Computed values

formula	symmetry	case	functional	remark	result
GeSb2Se2Te2	R3m, #160	-	rVV10	-	theoretical electronic gap between occupied and empty levels 0.155 eV
α-GeTe	R3m, #160	substitutional In impurity at the Ge site, biaxial ε∥ = -1.5% on (0001), doping level 1/16	DFT-PBE	doubtful: it relaxed to a cell whose proportions differ from the given one's by over 8%	theoretical electronic gap between occupied and empty levels 0.000 eV
1T-HfSe2	P-3m1, #164	substitutional Zr impurity at the Hf site, 1/9 substitution	DFT (LDA)	-	theoretical electronic gap between occupied and empty levels 0.116 eV
Ge3Si	P3m1	neutral Ge vacancy (site 6 of 6), 32-atom cell	DFT-r2SCAN	-	theoretical electronic gap between occupied and empty levels 0.000 eV
YPtBi	F-43m	-	MS2	-	theoretical electronic gap between occupied and empty levels 0.000 eV
Cd2S3Te2Zn3	R3m, #160	substitutional Sb impurity at the Te site (site 2 of 2), 1/8 substitution	optB86b-vdW	doubtful: the moment doesn't fit the electron count, so bands are partly filled on this k-mesh	theoretical electronic gap between occupied and empty levels 0.000 eV
ZnSb2O4	P42/mbc	neutral O vacancy (next to 1 Sb and 2 Zn), 28-atom cell	DFT-PBEsol	-	theoretical electronic gap between occupied and empty levels 0.942 eV
F2Mg	Pa-3, #205	substitutional O impurity at the F site, 1/16 substitution	HSE06@PBE	-	theoretical electronic gap between occupied and empty levels 4.320 eV; net spin magnetic moment per cell 1 μ_B; highest spin magnetic moment among all atomic sites 0.502 μ_B
N3Sc2Y	P2/m, #10	-	PW91	-	theoretical electronic gap between occupied and empty levels 0.000 eV
InO3Y	R32, #155	substitutional N impurity at the O site (site 1 of 2), 1/18 substitution	HSE06@PBE	-	theoretical electronic gap between occupied and empty levels 1.995 eV; net spin magnetic moment per cell 1 μ_B; highest spin magnetic moment among all atomic sites 0.270 μ_B
CO6Si2	C2, #5	neutral interstitial H atom, supercell of 36 atoms	HSE06@PBE	-	theoretical electronic gap between occupied and empty levels 3.658 eV; net spin magnetic moment per cell 1 μ_B; highest spin magnetic moment among all atomic sites 0.275 μ_B
O4SiTi	P321, #150	substitutional N impurity at the O site (next to 1 Si and 1 Ti), 4.17% N-doped	PBE0	-	theoretical electronic gap between occupied and empty levels 2.638 eV; net spin magnetic moment per cell 1 μ_B; highest spin magnetic moment among all atomic sites 0.587 μ_B
AlAs6Ga3In2	P1, #1	neutral Al-on-As antisite defect (site 6 of 6), supercell of 24 atoms	HSE06+D3(BJ)	-	theoretical electronic gap between occupied and empty levels 0.000 eV; net spin magnetic moment per cell 0.000 μ_B; highest spin magnetic moment among all atomic sites 0.000 μ_B
4H-Ge	P63/mmc	P substituting for Ge (site 2 of 2), 1 in 32	DFT-PBEsol	-	theoretical electronic gap between occupied and empty levels 0.000 eV
ordered Si0.5Ge0.5	Ama2, #40	neutral Ge vacancy (next to 3 Ge and 1 Si), supercell of 32 atoms	DFT-r2SCAN	-	theoretical electronic gap between occupied and empty levels 0.000 eV
AlGa7N2P6	Cm, #8	substitutional Si impurity at the N site (next to 3 Al and 1 Ga), 1/6 substitution	DFT-PBE	doubtful: the moment doesn't fit the electron count, so bands are partly filled on this k-mesh	theoretical electronic gap between occupied and empty levels 0.000 eV
Cu2In2S3Se	C2, #5	neutral Se-on-S antisite defect (site 2 of 2), supercell of 32 atoms	DFT-PBEsol	-	theoretical electronic gap between occupied and empty levels 0.036 eV
Al2Ga4InSb7	P1, #1	substitutional Ge impurity at the Al site (site 2 of 2), 1/4 substitution	WC	-	theoretical electronic gap between occupied and empty levels 0.000 eV
BiSbSe3	R3m, #160	substitutional Cd impurity at the Bi site, 7.69% Cd doping, -0.5% biaxial strain in the (0001) plane	PBE+rVV10L	-	theoretical electronic gap between occupied and empty levels 0.000 eV
double perovskite AgBr6Cs2In	-	-	DFT-PBEsol	-	theoretical electronic gap between occupied and empty levels 0.000 eV
In4Sb3As	P-43m	neutral Sb-on-As antisite, 32-atom cell	DFT (LDA)	-	theoretical electronic gap between occupied and empty levels 0.000 eV
trigonal I3Sb	-	substitutional Si impurity at the Sb site, biaxial ε∥ = -0.5% on (0001), doping level 1/8	PBE0	-	theoretical electronic gap between occupied and empty levels 1.493 eV; net spin magnetic moment per cell 1 μ_B; highest spin magnetic moment among all atomic sites 0.212 μ_B
AlBNP	R3m	neutral P interstitial, 28-atom cell	PBE+D3(BJ)	doubtful: the moment doesn't fit the electron count, so bands are partly filled on this k-mesh	theoretical electronic gap between occupied and empty levels 0.000 eV
tungstenite (S2W)	P6_3/mmc, #194	neutral W vacancy, supercell of 24 atoms	DFT-r2SCAN	-	theoretical electronic gap between occupied and empty levels 0.018 eV
Au2P3	C2/m, #12	-	revPBE+D3(BJ)	-	theoretical electronic gap between occupied and empty levels 0.000 eV
MoSSe	P-6m2	neutral Mo-on-Se antisite, 24-atom cell	HSEsol	-	theoretical electronic gap between occupied and empty levels 0.141 eV; net spin magnetic moment per cell 2 μ_B; highest spin magnetic moment among all atomic sites 2.127 μ_B
InGaP2	P3m1	Ru substituting for Ga (site 1 of 3), 1 in 9	PBE0	-	theoretical electronic gap between occupied and empty levels 0.000 eV
AlAs5Ga5P	Pm, #6	neutral As vacancy (site 5 of 5), supercell of 24 atoms	DFT-PBEsol	-	theoretical electronic gap between occupied and empty levels 0.000 eV
In2PAs	P-4m2	-	revPBE	-	theoretical electronic gap between occupied and empty levels 0.182 eV
In2Ga2As3Sb	Pm	neutral As-on-Ga antisite (next to 4 As), 32-atom cell	WC	-	theoretical electronic gap between occupied and empty levels 0.036 eV
Ga2AlAs2Sb	P3m1	Zn substituting for Ga (next to 1 As and 3 Sb), 25% Zn	r²SCAN+D4	-	theoretical electronic gap between occupied and empty levels 0.000 eV
Sb2Se2Te	R3m, #160	neutral Sb-on-Te antisite defect, biaxial ε∥ = +2% on (0001), 35 atoms/cell	revTPSS	-	theoretical electronic gap between occupied and empty levels 0.000 eV